DFT results

WC gives tetragonal AgCo$_{2}$Ta (No. 123) (remark: doubtful: the average over energy may be far from the value at the Fermi level itself, and can even change the other way) a density of states within about 0.2 eV of the Fermi level of 0.433 states/eV per atom. DFT (PBEsol) predicts that monoclinic O$_{3}$S$_{3}$Ti$_{4}$ (No. 5) has a density of states within about 0.2 eV of the Fermi level of 0.634 states/eV per atom, a spin polarisation near the Fermi level of -10.85 % and a largest spin moment on one atom of 0.201 μB. r2SCAN+SOC predicts that tetragonal AlCuIrZn (No. 119) (on the lattice of IrCuZnGa) has a density of states within about 0.2 eV of the Fermi level of 0.296 states/eV per atom and a mean Fermi velocity of 7.202 10⁵ m/s. HSE03 predicts that orthorhombic Gd$_{2}$GeNi$_{2}$Si$_{5}$ (No. 38) has a density of states within about 0.2 eV of the Fermi level of 0.237 states/eV per atom, a spin polarisation near the Fermi level of 8.22 % and a largest spin moment on one atom of 7.098 μB. r2SCAN meta-GGA gives monoclinic Ag$_{3}$InSr$_{2}$ (No. 8) (at 3 GPa) a density of states within about 0.2 eV of the Fermi level of 0.554 states/eV per atom. r2SCAN+SOC predicts that monoclinic CuTa$_{2}$ (No. 11) has a density of states within about 0.2 eV of the Fermi level of 0.898 states/eV per atom. HSE06 hybrid DFT gives monoclinic Al$_{2}$CFe$_{2}$La$_{2}$ (No. 12) (+1.6% biaxial strain in the (001) plane) a density of states within about 0.2 eV of the Fermi level of 0.353 states/eV per atom, an energy relative to the unstrained cell of 4.835 meV/atom and a mean in-plane stress, positive in tension of 2.419 GPa. r2SCAN meta-GGA predicts that VFe3 (Pm-3m) (+0.5% uniaxial strain along [111]) (remark: doubtful) has a density of states within about 0.2 eV of the Fermi level of 0.851 states/eV per atom, a mean Fermi velocity of 2.357 10⁵ m/s, a spin polarisation near the Fermi level of -92.85 %, a largest spin moment on one atom of 2.394 μB, an energy relative to the unstrained cell of -1.499 meV/atom and a uniaxial stress, positive in tension of -4.515 GPa. r2SCAN+SOC gives rhombohedral NPtTi$_{2}$ (No. 166) (on the lattice of Ti2RhN) a density of states within about 0.2 eV of the Fermi level of 0.528 states/eV per atom and a mean Fermi velocity of 3.636 10⁵ m/s. SOGGA predicts that rhombohedral Ta$_{4}$W (No. 166) has a density of states within about 0.2 eV of the Fermi level of 1.063 states/eV per atom. SCAN+rVV10 gives hexagonal SSnTe (No. 186) a density of states within about 0.2 eV of the Fermi level of 0.267 states/eV per atom. optB86b-vdW predicts that tetragonal MnRu$_{2}$Ti (No. 123) has a density of states within about 0.2 eV of the Fermi level of 0.557 states/eV per atom, a mean Fermi velocity of 4.191 10⁵ m/s, a spin polarisation near the Fermi level of 54.31 % and a largest spin moment on one atom of 3.028 μB. r2SCAN meta-GGA gives orthorhombic PS$_{2}$Sc$_{3}$ (No. 71) a density of states within about 0.2 eV of the Fermi level of 0.421 states/eV per atom, a shear modulus (Hill average) of 66.91 GPa, a Young's modulus (Hill average) of 164.9 GPa, a Poisson's ratio (Hill average) of 0.232, a longitudinal speed of sound in a polycrystal of 7.385 km/s and a transverse speed of sound in a polycrystal of 4.361 km/s. optPBE-vdW gives Sc3AlSi2 (Immm) a density of states within about 0.2 eV of the Fermi level of 0.612 states/eV per atom, a shear modulus (Hill average) of 60.52 GPa, a Young's modulus (Hill average) of 148.5 GPa, a Poisson's ratio (Hill average) of 0.227, a longitudinal speed of sound in a polycrystal of 7.340 km/s and a transverse speed of sound in a polycrystal of 4.362 km/s. HSE06 hybrid DFT predicts that orthorhombic MoTa$_{2}$W$_{3}$ (No. 65) has a density of states within about 0.2 eV of the Fermi level of 0.432 states/eV per atom. optB88-vdW gives rhombohedral Ca$_{2}$Pd$_{3}$Si (No. 166) a density of states within about 0.2 eV of the Fermi level of 0.334 states/eV per atom.